| Crystal | System | Theory | Remark | Adsorption-induced vacuum level shift ΔE_vac (relative to the surface without adsorbate) [eV] |
|---|---|---|---|---|
| hydroxylated α-cristobalite SiO2(101) (single silanols, 4.9 OH/nm²) | intact adsorbed Hf(MeCp)2Me(OMe), θ = 0.61 nm⁻² | r²SCAN on r²SCAN+rVV10 geometries | - | -0.46 |
| hydroxyl-terminated α-Al2O3(0001) at a bridging OH coverage of 15.3 nm⁻² | adsorbed product of the step O-H* + GaEt3 → O-GaEt2* + C2H6, θ = 0.73 nm⁻² | r²SCAN on r²SCAN+rVV10 geometries | the product may have lower forms | 0.60 |
| OH-terminated 4H-SiC(0001) (one OH per surface Si atom) | adsorbed atomic O, θ = 1.02 nm⁻² | r²SCAN on r²SCAN+rVV10 geometries | an idealized termination; at best metastable, as a reacted form is lower | 0.48 |
| HfO2(-111) (monoclinic, clean surface) | intact adsorbed Ru(EtCp)2, θ = 0.76 nm⁻² | r²SCAN on r²SCAN+rVV10 geometries | - | -0.74 |
| Si(100)-(2×1), with one F on each dimer atom | reacted CO (inserted into a surface Si-Si bond), coverage 0.85 per nm² | r²SCAN on r²SCAN+rVV10 geometries | other products may be lower | 0.21 |
| AlN(10-10), with one NH2 on each top Al and one H on each top N | adsorbed product of the step N-H* + MoO2Cl2 → N-MoO2Cl* + HCl, coverage 1.08 per nm² | r²SCAN on r²SCAN+rVV10 geometries | the product may have lower forms | 1.59 |
| β-Si3N4(0001) surface with 6.0 OH and 6.0 NH groups per nm² | adsorbed product of the step O-H* + HfCl4 → O-HfCl3* + HCl, θ = 0.67 nm⁻² | r²SCAN on r²SCAN+rVV10 geometries | the surface is metastable, as it has a lower form; the product may have lower forms | -0.30 |
| clean β-Ga2O3(010) surface | adsorbed product of the step MoO2Cl2 → MoO2Cl* + Cl*, θ = 0.73 nm⁻² | r²SCAN on r²SCAN+rVV10 geometries | the surface is metastable, as it has a lower form; the product may have lower forms | 0.15 |
| Ge(100)-p(2×2) (clean, buckled dimers) | intact adsorbed MoO2Cl2, θ = 0.78 nm⁻² | r²SCAN on r²SCAN+rVV10 geometries | - | 0.44 |
| hydroxylated wurtzite ZnO(0001) with a bridging OH density of 5.6 × 10¹⁴ cm⁻² | adsorbed product of the step OH* + aniline → NHPh* + H2O, θ = 0.92 nm⁻² | r²SCAN on r²SCAN+rVV10 geometries | the slab has an unscreened polarization field; the product may have lower forms | 1.00 |
| ZrO2(-111) (monoclinic, clean surface) | adsorbed product of the step MoO2Cl2 → MoO2Cl* + Cl*, θ = 0.75 nm⁻² | r²SCAN on r²SCAN+rVV10 geometries | the product may have lower forms | 0.36 |
| bare amorphous InGaZnO4 | intact adsorbed Ru(EtCp)2, coverage 0.86 per nm² | r²SCAN on r²SCAN+rVV10 geometries | one small patch, and a learned potential made the glass; a bond of the surface opens | -1.92 |
| Si0.5Ge0.5(100)-(2×1) slab whose dimer atoms each carry one H | reacted RuO4 (split into O3Ru (on Ge and Si) and O (on Si)), θ = 0.82 nm⁻² | r²SCAN on r²SCAN+rVV10 geometries | one random arrangement of the alloy; other products may be lower | 0.28 |